{"formula": "bare TiN(100)", "case": "reaction [C4H9S]* + RuCpEt(CO)2 → [C4H9S]Ru(C5H5)Et(CO)* + CO (RuCpEt(CO)2 = dicarbonyl(cyclopentadienyl)(ethyl)ruthenium) at a full inhibitor layer of butanethiol (bound by BuSH → C4H9S* + ½ H2; 5.6 per nm²), less one molecule per cell,, 1.78 nm² cell, gas at 10 Pa", "xc": "transition-state theory on rev-vdW-DF2//r2SCAN+rVV10", "remark": "not checked against measurements; a higher saddle may lie on the way; from a constrained structure, not a true saddle; its electronic state is in doubt; other bonds change too; the reference layer relaxed to a lower form; with estimated vibrations", "common logarithm of the net per-site reaction rate in s⁻¹ at 150 °C, competition from other reactions ignored": -38.6, "common logarithm of the net per-site reaction rate in s⁻¹ at 250 °C, competition from other reactions ignored": -31.6, "common logarithm of the net per-site reaction rate in s⁻¹ at 350 °C, competition from other reactions ignored": -26.9}
{"formula": "amorphous HfO2 with 6.7 F per nm²", "case": "reaction [C6H6N]H* + Ru(EtCp)2 → [C6H6N]Ru(EtCp)* + EtCpH (Ru(EtCp)2 = bis(ethylcyclopentadienyl)ruthenium) at a full inhibitor layer of aniline (bound by aniline → aniline*; 3.3 per nm²), 1.19 nm² cell", "xc": "HSE06-D3(BJ)//r2SCAN+rVV10", "remark": "not checked against measurements; one patch of a glass that a learned potential made; the slab has a lower form", "ΔE, separated reactants → separated products [eV]": 2.91}
{"formula": "(2×1)-O/W(110) with 1/2 ML of O at 3-fold sites", "case": "reaction Ru(EtCp)2 → C14H17Ru* + H* (by C-H scission, with the H going to the surface's O; Ru(EtCp)2 = bis(ethylcyclopentadienyl)ruthenium), 10 Pa gas pressure, 1.13 nm² cell", "xc": "transition-state theory on optB88-vdW//r2SCAN+rVV10", "remark": "r2SCAN+rVV10 missed its lab check on sticking probabilities; with estimated vibrations", "log10[k(250 °C)/s⁻¹] for the adsorbed precursor state reacting": 8.8}
{"formula": "amorphous SiO2 with 4.1 OH per nm²", "case": "reaction C4H11O2Si* + H2 → C4H12O2Si + H* at a full inhibitor layer of butyltrihydroxysilane (bound by Si(nBu)(OH)3 + H* → SiC4H11O2* + H2O; 2.8 per nm²), 1.45 nm² cell, gas at 10 Pa", "xc": "transition-state theory on r2SCAN+rVV10", "remark": "this method missed its lab check on layers' densities and losses; one patch of a glass that a learned potential made; the slab has a lower form", "common logarithm of the net per-site reaction rate in s⁻¹ at 150 °C, competition from other reactions ignored": -28.3, "common logarithm of the net per-site reaction rate in s⁻¹ at 250 °C, competition from other reactions ignored": -22.4, "common logarithm of the net per-site reaction rate in s⁻¹ at 350 °C, competition from other reactions ignored": -18.3, "common logarithm of the net per-site reaction rate in s⁻¹ at 450 °C, competition from other reactions ignored": -15.4}
{"formula": "bare Cu(111) slab", "case": "reaction Mo(PhEt)2 → C16H19Mo* + H* (by C-H scission; Mo(PhEt)2 = bis(ethylbenzene)molybdenum), in-plane cell area 1.48 nm²", "xc": "optB88-vdW//r2SCAN+rVV10", "remark": "r2SCAN+rVV10 missed its lab check on barriers; a structure isn't fully relaxed; the path was followed in a higher electronic state; the saddle may be that of another motion", "ΔETS (vs. separated reactants) [eV]": 0.01}
{"formula": "O-precovered Ru(0001) (θ = 0.25 ML, hcp hollows, 2×2 structure)", "case": "reaction Ru(EtCp)2 → C14H17Ru* + H* (by C-H scission, with the H going to the surface's O; Ru(EtCp)2 = bis(ethylcyclopentadienyl)ruthenium) at a full inhibitor layer of aniline (bound by aniline → C6H6N* + ½ H2; 4.0 per nm²), less one molecule per cell,, in-plane cell area 1.76 nm²", "xc": "optB88-vdW//r2SCAN+rVV10", "remark": "not checked against measurements; an unconfirmed saddle", "ΔETS (vs. separated reactants) [eV]": 0.18, "ETS − EIS, with the adsorbed state as initial state (IS) [eV]": 1.26, "ΔETS, inhibited minus uninhibited surface, each at its best site [eV]": 0.89}